First-principles data

Ge in place of one Si atom 0.6 Å below the Si-terminated hexagonal MoSi2(10-11) surface by RPBE on rescaled rev-vdW-DF2 geometries (remark: the same calculation in rev-vdW-DF2 missed its lab check on pure metals) => formation energy of substitutional Ge on the Si site (referenced to the elemental solids) -0.04 eV, segregation energy E_seg with respect to the same type of site at a depth of 4.5 Å (negative if this site is favoured) -0.76 eV
the reaction WO2Cl2(g) + 5 SiH2I2(g) → WSi2(s) + SiCl2(g) + 2 SiO(g) + 10 HI(g) by RPBE//rev-vdW-DF2 (remark: this method missed its lab check, putting depositions too far uphill) => electronic energy of reaction 8.83 eV, free energy change of the reaction at 200 °C, 1 bar of each gas 4.08 eV, free energy change of the reaction at 300 °C, 1 bar of each gas 3.20 eV, free energy change of the reaction at 400 °C, 1 bar of each gas 2.32 eV
originally adsorbate-free (111) facet of bixbyite In2O3 after an uptake of 3.4 HF per nm², removal of one surface atom as InF3(g), 1.78 nm² supercell by RPBE//r2SCAN+rVV10 (remark: not checked against measurements; a rebuilt layer, which a real surface needn't reach; an upper bound) => energy of removal at the most favourable site found, using surface ligands where any are needed 2.94 eV
t-ZrO2, Se_O defect by DFT (r2SCAN) (remark: a lower state may be missing) => unpaired-spin count for q = -3 1
amorphous Ga-Zn-O with Ga:Zn = 2:1, Ga atom (bonded to 6 O; to 5 O without the defect; 3.81 Å from the defect) at an O vacancy holding one H (charge +1; as H on metal; the missing O was bonded to 2 Ga and 1 Zn; nearest metals Ga at 1.8 Å, Zn at 2.0 Å, Ga at 2.5 Å, Zn at 3.1 Å and Ga at 3.3 Å) by LAK on r2SCAN geometries (remark: such values missed their lab check; a learned potential made the glass) => C_Q(⁷¹Ga) 17.0 MHz
non-crystalline InGaZnO4, Ga atom (neighbours O at 1.84, 1.85, 1.87 and 1.93 Å; nearest metal Ga at 2.72 Å; 4.49 Å from the defect) at an O vacancy (charge +1; the missing O was bonded to 1 In and 2 Ga; nearest metals Ga at 2.2 Å, In at 2.3 Å, Ga at 2.9 Å, In at 2.9 Å and Zn at 3.6 Å) by DFT (r2SCAN) (remark: not checked against measurements; a learned potential made the glass; this method's Ga and In couplings were 30 to 70% too small in two measured radicals; the isotropic part lacks core polarization; this form is never the stable one in HSE06) => isotropic hyperfine coupling a_iso of gallium-69 73.5 MHz, ⁶⁹Ga hyperfine tensor eigenvalue closest to zero 70.1 MHz, intermediate-magnitude principal component of the gallium-69 hyperfine interaction 70.4 MHz, largest-magnitude principal value of the ⁶⁹Ga hyperfine tensor 80.0 MHz
metal-ferroelectric-metal stack of (001)-oriented P4mm PbTiO3 and Ag(001) electrodes at zero bias, 17 cation planes thick, ending in PbO, fcc Ag strained to fit the film, abrupt single-domain model by TASK on r2SCAN+rVV10 geometries (remark: not checked against measurements; the electrode is strained by up to 5.0%; sensitive to the k-mesh; a band edge is near the Fermi level in r2SCAN+rVV10, so carriers may spill into the film) => out-of-plane internal field E_int in the film (positive if parallel to the polarization) -5.3 MV/cm
gas-phase reaction Lu(OEt)3 → Lu(OH)(OEt)2 + C2H4 by r2SCAN-D4//PBE0-D3(BJ) (remark: not checked against measurements) => 298 K reaction enthalpy 64.7 kJ/mol
gas-phase reaction SiBr3CH3 → SiBr3 + CH3 by PBE0-D3(BJ) (remark: not checked against measurements) => ΔHr(T = 298 K) 362.6 kJ/mol, entropy change of the reaction at 298 K and 1 bar 165 J/(mol K)
non-crystalline In–Ga–Zn oxide with [In]:[Ga]:[Zn] = 4:2:3, O atom (of those within 4 Å) whose 1s level changes most at an O vacancy holding two H (charge 0) by LAK ΔSCF on r2SCAN geometries (remark: not checked against measurements; a learned potential made the glass) => O 1s XPS binding-energy shift from the element's mean in the defect-free film (5-site average) -0.44 eV, lowest O 1s core-level shift among 5 sites, relative to the mean O 1s binding energy of the defect-free film -0.73 eV, O 1s core-level shift (CLS) from the mean O 1s BE of the defect-free film, maximum across 5 sites 0.06 eV, O 1s binding energy shift scatter (1σ, 5 sites) 0.35 eV
Si2Cl6 adsorbate on a clean bixbyite Y2O3(111) slab, intact molecule, surface coverage 0.52 nm^-2 by r2SCAN+rVV10 (remark: not checked against measurements; at best metastable, as a reacted form is lower in r2SCAN+rVV10) => adsorption energy E_ads (negative = exothermic) -2.45 eV
rutile SnO2 [P42/mnm], F_i defect, lowest-energy state along the hop path by hybrid DFT (HSE06) (remark: not checked against measurements) => algebraically smallest eigenvalue of Pij, the elastic dipole tensor, in the -1 charge state with EF at the valence-band edge (positive if the crystal expands) 1.1 eV, intermediate principal double-force moment of the defect (elastic dipole, positive = expansive), charge -1, Fermi level at the top of the valence band 2.9 eV, largest elastic dipole eigenvalue at charge -1, Fermi energy at the valence-band maximum (positive if the lattice expands) 5.3 eV